Simulation summary

monoclinic LiBa2CaLaSi2N6 (Cc, No. 9) | r²SCANh | volume: 15.0 Å³ per atom
tetragonal NaNb9W4S2 (P4/mmm, No. 123) | DFT-r2SCAN | energy of formation: -0.31 eV per atom
Li4TlBiO6 (C2) | DFT-r2SCAN | bulk modulus: 91 GPa
Hf2N2Te (P-3m1), (0001) surface | DFT-r2SCAN | surface energy: 0.63 J/m²
hexagonal ZrN(10-12) surface (P63/mmc, No. 194) | DFT-r2SCAN | surface energy: 2.07 J/m²
magnetoplumbite-type SrGa12O19 | DFT-r2SCAN | shear modulus: 85 GPa | Young's modulus: 224 GPa
monoclinic PtV2O6 (C2/c, No. 15) | DFT-r2SCAN | net moment: 0.00 μB per atom
orthorhombic HgZn2O3 (Fdd2, No. 43) | DFT-r2SCAN | calculated band gap: 0.00 eV
monoclinic MnWO4 (C2/m, No. 12) | r²SCAN+U | energy of formation: -2.19 eV per atom [experiment: MnWO4 (monoclinic, P2/c): formation enthalpy = -1305.8 kJ/mol (298 K)]
hexagonal HgWSe2 (P-6m2, No. 187) | r²SCAN+rVV10 | calculated band gap: 0.77 eV
BSe (C2/m) | HSE06+D3 | calculated band gap: 2.87 eV
rhombohedral Ni(NO3)2(10-11) surface (R-3, No. 148) | r²SCAN+U+rVV10 | surface energy: 0.51 J/m²